Computed values

Formula	Space group	Case	Functional	Remark	Result
HCOOH adsorbed on amorphous HfO2 with 6.7 F per nm²	-	coverage 0.84 per nm², intact	ωB97M-V//r²SCAN+rVV10	not checked against measurements; one small patch, and a learned potential made the glass; the surface is metastable, as it has a lower form; at best metastable, as a reacted form is lower in r2SCAN+rVV10; a bond of the surface opens	adsorption energy (negative if bound) -1.51 eV
α-cristobalite SiO2(101) with a single-silanol density of 4.9 nm⁻²	-	reaction In-O-H* + SiH3(NiPr2) → In-O-SiH3* + HNiPr2 (next cycle's ligand exchange; following O-H* + InMe3 → O-InMe2* + CH4 and then O-InMe2* + H2O → O-InMe(OH)* + CH4 and then O-InMe(OH)* + H2O → O-In(OH)2* + CH4; the grafted In is bonded to one O and one OH of the surface), 1.63 nm² cell	HSE06-D3(BJ)//r²SCAN+rVV10	the starting surface has a lower form	calculated thin-slab band gap including surface states before the reaction 6.17 eV; E_HOMO − E_vac of the slab before the reaction step -8.52 eV; pre-reaction slab LUMO (vs. vacuum) -2.35 eV; calculated band gap of the thin slab at the transition state (surface states included) 5.34 eV
CH3CH(CH3)OH(ad) → CH3C(CH3)OH(ad) + H(ad) on Cp/Rh(111) (Cp precoverage 1.9 × 10¹⁴ cm⁻²)	-	1.57 nm² cell	RPBE//rev-vdW-DF2	the reactant is unbound in this method, so this means little	forward activation barrier from the adsorbed reactant 1.03 eV
fluorinated hexagonal La2O3(0001) model with F, restructured, at a HF coverage of 3.3 per nm²	-	removal of one surface atom as LaF3(g), 1.20 nm² cell	RPBE//r²SCAN+rVV10	not checked against measurements; a rebuilt layer, which a real surface needn't reach; an upper bound	energy of removal at the most favourable site found, using surface ligands where any are needed 2.22 eV
bare Si(100), with buckled dimers (p(2×2))	-	band of the C-C stretch of CH3 bonded to C (mixed with the rock of CH3 bonded to C; the highest in wavenumber of 3 such; 3 modes per cell) at the reacting site after the step Hf(NEtMe)4 → Hf(NEtMe)3* + NEtMe*, 1.2 nm² cell	r²SCAN+rVV10	not checked against measurements; the product may have lower forms	IR intensity per cell from the dynamic dipole normal to the surface 7.4 km/mol
rutile germania	-	gallium-arsenic pair (Ga_Ge–As_Ge), charge 0, atom: Ga with 6 O at 1.92 to 1.97 Å, part of the defect	HSE06 ΔSCF on r²SCAN geometries	such values missed their lab check, which had only other elements	Ga 2p binding energy minus that of gallium substituting for germanium in charge state -1 0.48 eV
Ta5N6	P63/mcm, hexagonal	calcium on the tantalum site, the lowest of the inequivalent sites	PBEsol on r²SCAN geometries	not checked against measurements	Ca impurity formation energy, referenced to bulk Ca and bulk Ta -0.41 eV
Pd2Al3	P-3m1, trigonal	D513 structure, in shear on (0001) along [-12-10], other stresses relaxed	RPBE	the same calculation in r2SCAN missed its lab check; the indices depend on the axes' setting, which may be turned 180° about c from the usual one	theoretical shear strength at the first true-stress peak 7.99 GPa
clean (001)-oriented C54 TiSi2 surface	-	surface Si atom (bonded to 3 Si and 4 Ti, and to Si of the adsorbate; 0.1 Å above the adsorbate-free surface's top heavy atom) beside reacted SiMeCl3 (split into CH3Cl2Si (on Si and Ti) and Cl (on Ti)), coverage 0.64 per nm²	r²SCAN ΔSCF on r²SCAN+rVV10 geometries	its lab check passed, but had no case like this; the thin slab distorts; the surface is metastable, as it has a lower form; other products may be lower	Si 2p3/2 BE (vs. EF, one-point calibration to experiment) 99.39 eV; EB(Si 2p3/2) − EB(substrate Si 2p3/2) 0.42 eV; ΔBE_initial(Si 2p3/2) vs. substrate peak 0.41 eV; relaxation contribution to the Si 2p3/2 chemical shift with respect to the substrate peak 0.01 eV
the reaction SiClCH3* → SiCH3* + Cl* on Ni/Si-terminated NiSi(010) (axes b < a < c)	-	-	harmonic transition-state theory on r²SCAN+rVV10//rev-vdW-DF2	the same calculation in rev-vdW-DF2 missed its lab check on barriers; the surface itself rearranges; the barrier may be too low, as DFT didn't follow the whole path	log10 k_fwd (s⁻¹) at 200 °C 7.0; log10 k_fwd (s⁻¹) at 300 °C 8.0; log10 k_fwd (s⁻¹) at 400 °C 8.7; common logarithm of the rate constant of the back reaction in s⁻¹ per site, at 300 °C and unit coverages 5.2
near-interfacial O_i defect in an a-ZrO2/a-Al2O3 stack	-	2.6 Å into the amorphous Al2O3 from interface 2, bonded to 2 Al + 1 O at charge +2, bonded to 3 Al at charge -2	HSE06	one site in one model; the defect moves or rebonds away from this site; its depth differs with its charge	M_tot (spin) for charge state -2 0.00 μ_B; minimum bond length at the O atom (O–Al bond), charge state -2 1.785 angstrom; IAO charge of the O atom, charge state -2 -0.89 e
organosilicate glass (SiCOH) with one methyl group to three Si (modelled as Si30C10O55H30)	-	reaction Si-CH3 + H2S → Si-SH + CH4 of one molecule with one Si-CH3 bond, at one 1.84 Å bond picked for a low product, with the attacked Si bonded to 3 O and 1 C, and the leaving C to 3 H and 1 Si at angles of 110°, 111° and 112° to the bond	r²SCAN on r²SCAN+rVV10 geometries	barely checked against measurements; the glass is a bond-switching model; probably about 0.2 eV too low, to judge by coupled cluster on molecules	TS energy (relative to the isolated molecule and bare glass) 2.48 eV; activation barrier ΔE‡ referenced to the molecule's most stable precursor state at the bond 2.70 eV
the reaction CH2CCHC* → CHCCHC* + H* on Si-terminated HfSi(210) (axes b < c < a)	-	-	harmonic transition-state theory on optB88-vdW//rev-vdW-DF2	the same calculation in rev-vdW-DF2 missed its lab check on barriers	log10 k_fwd (s⁻¹) at 200 °C -0.5; log10 k_fwd (s⁻¹) at 300 °C 1.9; log10 k_fwd (s⁻¹) at 400 °C 3.6; common logarithm of the rate constant of the back reaction in s⁻¹ per site, at 300 °C and unit coverages 6.9
reaction Ru(acac)2* → Ru(CH3C(O)CHC(CH2)O)(acac)* + H* on Al/Ru-terminated RuAl(110)	-	acac: acetylacetonate	rev-vdW-DF2	this method missed its lab check	forward activation barrier from the adsorbed reactant 0.56 eV
isolated Zn adatom at the B-type step (triangular microfacet) on Pd(111)	-	-	PBEsol	the same calculation in r2SCAN+rVV10 missed its lab check on barriers; the program warned about an electronic state	hop barrier on the terrace at the top of the step 0.125 eV; barrier to adatom hopping along the ascending step edge, on the lower terrace side 0.300 eV; energy barrier for an adatom at the upper step edge to hop down to the lower terrace 0.471 eV; Ehrlich–Schwoebel barrier for hopping (step-descent saddle energy minus terrace saddle energy) 0.366 eV; step-down diffusion barrier via atomic exchange, relative to the upper-edge site 0.333 eV; EES (exchange), descent saddle relative to terrace saddle 0.228 eV
iridium (Ir)	#225	chlorine-oxygen complex with each atom occupying its own iridium vacancy in an off-centre position, 108-site supercell, 2.23 Å apart, on lattice sites 2.72 Å apart, sharing no host neighbours, Cl beside 4 Ir, O beside 2 Ir	r2SCAN	-	change in total relaxation volume on association of the two defects -0.5 Å³; maximum host-atom displacement 0.12 angstrom; Bader charge on Cl -0.22 e; closest Cl-Ir contact 2.37 angstrom; Cl off-site displacement 0.64 angstrom; Bader charge on O -0.77 e